Simulation summary

| formula | space group | system | method | remark | result |
|---|---|---|---|---|---|
| gaseous AlMe2(CH2SiMe3) | - | name: dimethyl(trimethylsilylmethyl)aluminium | binary-encounter-Bethe (BEB) theory on Hartree-Fock orbitals with an ωB97M-V threshold | not checked against measurements | total electron impact ionisation cross-section at 10 eV 0.169 Å²; total electron impact ionisation cross-section at 12 eV 0.800 Å²; total electron impact ionisation cross-section at 15 eV 2.86 Å²; total electron impact ionisation cross-section at 20 eV 8.65 Å²; total electron impact ionisation cross-section at 30 eV 16.5 Å²; total electron impact ionisation cross-section at 50 eV 22.6 Å² |
| Mg-doped tetragonal (P42/nmc) Hf<sub>0.5</sub>Zr<sub>0.5</sub>O<sub>2</sub> with Mg on 3.12% of cation sites and compensating vacancies on 1.56% of O sites | - | coherent with the (001) plane of the polar phase at -2% biaxial strain, in its own most stable orientation, one SQS supercell (Zr<sub>16</sub>Hf<sub>15</sub>MgO<sub>63</sub>) | r2SCAN | the same calculation in r2SCAN+rVV10 missed its lab check; the tetragonal cell has distorted in this method | relative energy (polar Pca2_1 film = 0) 32.5 meV per formula unit |
| borophosphosilicate glass with three B and two P to 14 Si (modelled as Si28B6P4O75) | - | one Ar atom | transition-state theory on rev-vdW-DF2 on r2SCAN+rVV10 geometries | not checked against measurements; the glass is a bond-switching model; uncertain by an order of magnitude or more; a real film may be far more permeable | common logarithm of the infinite-dilution permeability in mol m⁻¹ s⁻¹ Pa⁻¹ at T = 25 °C (median of 5 supercells) -32.5; common logarithm of the infinite-dilution permeability in mol m⁻¹ s⁻¹ Pa⁻¹ at T = 200 °C (median of 5 supercells) -25.6; common logarithm of the infinite-dilution permeability in mol m⁻¹ s⁻¹ Pa⁻¹ at T = 400 °C (median of 5 supercells) -22.1; common logarithm of the infinite-dilution permeability in mol m⁻¹ s⁻¹ Pa⁻¹ at T = 900 °C (median of 5 supercells) -18.6 |
| trigonally bonded (sp²) a-BN | - | one He atom, one cell's bottleneck, 8 B/8 N ring, center 2.03 Å from nearest undisplaced glass atom, min. contact He–B 2.17 Å | transition-state theory on r2SCAN+rVV10 | not checked against measurements; the glass is a bond-switching model; uncertain by an order of magnitude or more; a real film may be far more permeable | log_10 of the 25 °C dilute-gas permeability through that cell, expressed in mol s⁻¹ m⁻¹ Pa⁻¹ -20.3; log_10 of the 200 °C dilute-gas permeability through that cell, expressed in mol s⁻¹ m⁻¹ Pa⁻¹ -17.6; log_10 of the 400 °C dilute-gas permeability through that cell, expressed in mol s⁻¹ m⁻¹ Pa⁻¹ -16.3 |
| a-Ga-Zn-O (cation ratio Ga:Zn = 2:1) | - | Ga atom (bonded to 4 O; 3.77 Å from the defect) at interstitial H (charge -1; as H on metal; nearest metals Zn at 1.6 Å, Zn at 1.7 Å, Zn at 2.4 Å, Zn at 2.8 Å and Ga at 3.5 Å) | r2SCAN | such values missed their lab check; a learned potential made the glass; usually not the lowest form at this charge; includes a lasting rearrangement of the glass | ⁷¹Ga quadrupolar coupling constant C_Q 22.2 MHz; EFG tensor asymmetry 0.47 |
| a-Ga<sub>2</sub>O<sub>3</sub> | - | O atom (of a hydroxyl; neighbours Ga at 1.88 Å (which has 5 O), Ga at 1.92 Å (5 O); H at 1.012 Å; 1.01 Å from the defect) at interstitial H (charge -1; as a hydroxyl; nearest metals Ga at 2.0 Å, Ga at 2.5 Å, Ga at 2.5 Å, Ga at 3.1 Å and Ga at 3.7 Å) | HSE06 ΔSCF on r2SCAN geometries | a learned potential made the glass; metals trap two of the electrons, and in HSE06 such forms are almost never as stable as charge +1; without the cell's charged background, about 0.2 eV higher per unit of positive charge | XPS chemical shift ΔE<sub>b</sub> of the O 1s level relative to its mean in the defect-free film -0.15 eV |
| Ir(111) with 8.8 O per nm² on its terrace | - | etch step *IrO + *O → IrO2(g) (the Ir is an adatom, and takes O from the terrace), 1.02 nm² cell | RPBE//r2SCAN+rVV10 | not checked against measurements; a structure isn't fully relaxed; the open-shell product is less sure | desorption energy of the gaseous reaction product 1.86 eV |
| CHC adsorbed on W(110) | - | lateral cell area: 1.14 nm² | rev-vdW-DF2 | - | adlayer formation energy per adsorbate at 0.9/nm², with gaseous CH<sub>4</sub> and H<sub>2</sub> as reference states 0.70 eV; adlayer formation energy per adsorbate at 1.8/nm², with gaseous CH<sub>4</sub> and H<sub>2</sub> as reference states 0.67 eV; adlayer formation energy per adsorbate at 2.6/nm², with gaseous CH<sub>4</sub> and H<sub>2</sub> as reference states 0.65 eV; adlayer formation energy per adsorbate at 3.5/nm², with gaseous CH<sub>4</sub> and H<sub>2</sub> as reference states 0.65 eV; adlayer formation energy per adsorbate at 4.4/nm², with gaseous CH<sub>4</sub> and H<sub>2</sub> as reference states 0.81 eV; adlayer formation energy per adsorbate at 5.3/nm², with gaseous CH<sub>4</sub> and H<sub>2</sub> as reference states 0.92 eV |
| reaction MoFCl<sub>2</sub>(g) + e⁻ → MoCl<sub>2</sub>(g) + F⁻(g) | - | - | PBE0-D3(BJ)//ωB97X-D3(BJ) | not checked against measurements | 0 K thermochemical limit for the reaction 1.89 eV |
| amorphous Ga-Zn oxide (Ga:Zn = 1:2) | - | O atom (bonded to 1 Ga and 3 Zn at 1.84 to 2.14 Å), defect-free, quenched sample 2 | r2SCAN with semicore states | such values missed their lab check; a learned potential made the glass; the sign means little, as η is near 1 | ¹⁷O C_Q -3.37 MHz |
| CCHCHCHCO adsorbed on Ni(111) | - | - | rev-vdW-DF2 | - | shortest adsorbate-to-substrate C–Ni bond distance 1.83 angstrom; shortest adsorbate-to-substrate O–Ni bond distance 2.02 angstrom; d<sub>max</sub>(C-C) within the adsorbate 1.46 angstrom; largest C-H bond length inside the adsorbate 1.10 angstrom; intramolecular C–O bond length of the adsorbed species 1.27 angstrom |
| Mo(N(CH3)2) adsorbed on Mo/N-terminated β-Mo2N(001) | - | - | r2SCAN+rVV10//rev-vdW-DF2 | the same calculation in rev-vdW-DF2 missed its lab check | ΔE<sub>form</sub> (ref. Mo(s), CH<sub>4</sub>(g), NH<sub>3</sub>(g), H<sub>2</sub>(g)) 2.54 eV |
| Si<sub>2</sub>N<sub>2</sub>O (amorphous) | - | reaction Si-N + HF → Si-F + H-N of one molecule with one Si-N bond, at one Si–N bond (1.73 Å) chosen for its low-lying transition state, where the attacked Si has 3 O and 1 N neighbors and the leaving N has 3 Si, at 116° and 123° to the bond | r2SCAN+rVV10 | a learned potential made the glass; other bonds change too; the highest of 2 saddles; the attacked bond doesn't fully break | ZPE correction to the barrier measured from the separated reactants (free gas and empty glass) -0.02 eV |
| aqueous Si–Si hydrolysis of the silicon model cluster Si(OH)<sub>3</sub>–SiH<sub>2</sub>OH | - | 3 additional explicit water molecules, pure water, associative mechanism | r2SCAN-D4/SMD//B3LYP-D4 | this method missed its lab check | ΔG(separated reactants → product complex) at 25 °C -119.4 kJ/mol |
| Si(100)-(2×1):Cl with Cl–Si–Si–Cl dimers | - | O atom (in C3H6O2; bonded to H and C) of reacted EtCOOH (inserted into a surface Si-Si bond), adsorbate coverage of 0.85 per nm² | HSE06 ΔSCF on r2SCAN+rVV10 geometries | other products may be lower | O 1s binding energy (referenced to the vacuum level of the adsorbate-free surface, calibrated to one measured line) 538.30 eV |
| tetragonal rutile tin(IV) oxide | - | W<sub>Sn</sub> defect, spin state with total moment 0 μB for defect charge +2 and 1 μB for defect charge +1 | DD-r2SCAN | such values missed their lab check | emission bandwidth at 0 K for hole capture by a center of charge +1 0.51 eV |
| gallium monoarsenide (GaAs) | F-43m | Sc_Ga at the (111) CTB, rotational twin, charge state 0 | r2SCAN (VASP) | - | relaxation volume at a bulk-like site far from the fault plane 12.0 Å^3 |
| CH<sub>2</sub>CHC_ad → CHCHC_ad + H_ad on δ-Ni<sub>2</sub>Si (100) (Ni-terminated, axes b < a < c) | - | - | rev-vdW-DF2 | not checked against measurements | reaction energy E<sub>rxn</sub>, non-interacting separate adsorbates 0.07 eV |
| reaction Ta(N(CH3)2)5* → Ta(CH3NCH2)(N(CH3)2)4* + H* on Si-terminated TaSi2(10-12) | - | - | optB88-vdW//rev-vdW-DF2 | the same calculation in rev-vdW-DF2 missed its lab check; the barrier may be too low, as DFT didn't follow the whole path | forward activation barrier from the adsorbed reactant 0.45 eV; transition-state energy referenced to the vapor-phase reactant -0.74 eV |
| wurtzite Al0.67Sc0.33N with Ga on 8.33% of the cation sites | - | (0001) film at +3% biaxial strain, one quasi-random Al28Sc16Ga4N48 cell, lowest unconstrained path found for polarization reversal in 48 formula units | PBEsol | not checked against measurements | energy barrier for polarization reversal 39.6 meV per formula unit |
| amorphous 2:1:2 indium-gallium-zinc oxide | - | O atom (neighbours Ga at 1.85 Å (which has 3 O), Zn at 2.13 Å (5 O), Zn at 2.14 Å (5 O), In at 2.26 Å (5 O); 2.87 Å from the defect) at an O vacancy (charge +1; the missing O was bonded to 2 In, 1 Ga and 1 Zn; nearest metals Ga at 1.8 Å, Zn at 1.9 Å, In at 2.7 Å, In at 2.7 Å and Zn at 3.3 Å) | HSE06 on r2SCAN geometries | not checked against measurements; a learned potential made the glass; this form is never the stable one in HSE06 | A<sub>iso</sub>(¹⁷O) -31.8 MHz; smallest-magnitude ¹⁷O A-tensor principal component -23.4 MHz; principal ¹⁷O hyperfine coupling constant of intermediate magnitude -23.5 MHz; principal value of A(¹⁷O) with the largest magnitude -48.4 MHz |
| monoclinic (P21/c) ZrO2 with Sr on 3.12% of the cation sites and compensating vacancies on 1.56% of the O sites | - | clamped to the polar phase's (001) plane at -3% biaxial strain, in its own lowest orientation, one quasi-random Zr31SrO63 cell | r2SCAN+rVV10 | - | average Born effective charge of Sr 2.71 e; average Born effective charge of Zr 5.29 e; average Born effective charge of O -2.65 e |
| rock-salt magnesium monoxide | - | Sr<sub>Mg</sub> defect, under the most favourable growth conditions for the dopant, Δμ_Sr = -0.08 eV and Δμ_Mg = -0.11 eV relative to the elemental phases | r2SCAN with HSE06 band edges + a polaron self-interaction correction | not checked against measurements | formation energy (charge +1, Fermi level at VBM) 2.27 eV |
| gaseous FeF(CO)3⁺ | - | quintet, cation of: tricarbonylfluoroiron | ωB97X-D3(BJ) | - | internuclear separation R(Fe–F) 1.743 angstrom; shortest Fe–C bond length (central atom to ligand) 2.170 angstrom; longest Fe–C distance from the central atom to a ligand 2.184 angstrom; minimum bond angle θ(C–Fe–C) 100 deg; max. bond angle C-Fe-C 125 deg; smallest ∠(C–Fe–F) 101 deg |
| gas-phase dissociation GaH2(NMe2) → GaH2 + NMe2 | - | - | CCSD(T)//ωB97X-D3(BJ) | not checked against measurements | bond dissociation energy at 0 K 3.57 eV |
| low-density a-InGaZnO<sub>4</sub> model with ρ = 5.24 g·cm⁻³ | - | In atom (bonded to 5 O; 2.73 Å from the defect) at interstitial H (charge +1; as a hydroxyl; nearest metals In at 2.6 Å, In at 2.7 Å, In at 2.7 Å, Zn at 2.7 Å and Zn at 3.6 Å) | r2SCAN | not checked against measurements; a learned potential made the glass; without the cell's charged background, about 0.2 eV higher per unit of positive charge; with the core hole its sign may differ | initial-state In 1s core-level binding energy shift relative to the In average in the defect-free film 0.31 eV; initial-state contribution to the In 1s binding energy shift, referenced to the same atom with no defect present 0.49 eV |
| cubic diamond (carbon) | - | Mg<sub>C</sub> defect, charge state -2, free-carrier scattering neglected | r2SCAN + T-matrix and Boltzmann transport | this method missed its lab check on dopants that give free carriers | lattice thermal conductivity (LTC) with 1 × 10^17 defects/cm^3 at T = 300 K 2320 W/m·K; phonon thermal conductivity at 300 K and a defect density of 1 × 10¹⁸ cm⁻³ 2170 W/m·K; lattice thermal conductivity at 300 K for a defect concentration of 1 × 10¹⁹ cm⁻³ 1520 W/m·K; k<sub>ph</sub> (300 K, defect conc. 1e20 cm⁻³) 649 W/m·K; κ<sub>L</sub> at 300 K with 1 × 10²¹ defects/cm³ 234 W/m·K |
| metathesis reaction WCl<sub>6</sub> + Al(C<sub>2</sub>H<sub>5</sub>)<sub>3</sub> → W(C<sub>2</sub>H<sub>5</sub>)Cl<sub>5</sub> + Al(C<sub>2</sub>H<sub>5</sub>)<sub>2</sub>Cl in the gas phase | - | - | PBE0-D3(BJ)//ωB97X-D3(BJ) | not checked against measurements | ΔH<sub>r</sub>(T = 298 K) -75.7 kJ/mol |
| (10-10) 180° domain wall in wurtzite Al<sub>0.917</sub>La<sub>0.083</sub>N | - | IDB* boundary (zigzag), random-alloy model with 216 sites, one configuration only | r2SCAN on r2SCAN+rVV10 geometries | not checked against measurements | domain wall formation energy per unit area 157 mJ/m²; mean ΔE<sub>DW</sub>,mig (flat wall, single step) 561 mJ/m² |
| t-phase HfO<sub>2</sub> (space group P42/nmc) with 6.25 cation% La and 3.12 cation% Mo | - | σ = 0, single SQS configuration, Hf<sub>29</sub>La<sub>2</sub>MoO<sub>64</sub> | LDA | the same calculation in r2SCAN+rVV10 missed its lab check; the tetragonal cell is distorted, and is tetragonal only on average | energy referenced to the polar Pca21 structure 13.8 meV per formula unit |
| monoclinic Hf<sub>0.5</sub>Zr<sub>0.5</sub>O<sub>2</sub>, space group P21/c, doped with beryllium (6.25% of cation sites) and containing 3.12% compensating oxygen vacancies | - | σ = 0, single SQS configuration, Hf<sub>15</sub>Zr<sub>15</sub>Be<sub>2</sub>O<sub>62</sub> | HSE06 on r2SCAN+rVV10 geometries | not checked against measurements | energy referenced to the polar Pca21 structure -63.6 meV per formula unit |
| a-TiO<sub>2</sub> slab with 4.1 surface OH per nm² | - | reaction OH* + EtOH → OEt* + H2O (EtOH = ethanol), surface cell area 1.46 nm², p = 10 Pa | transition-state theory on optB88-vdW//r2SCAN+rVV10 | r2SCAN+rVV10 missed its lab check on sticking probabilities; a lower path may exist; one patch of a glass that a learned potential made; the saddle may be that of another motion | Arrhenius activation energy of the reaction from the adsorbed state at 250 °C 0.50 eV; log10[k(250 °C)/s⁻¹] for the adsorbed precursor state reacting 9.2; log10 of the rate constant of the reverse reaction in s⁻¹ at 250 °C 12.6; log10 of the reactive sticking coefficient at 250 °C -0.7 |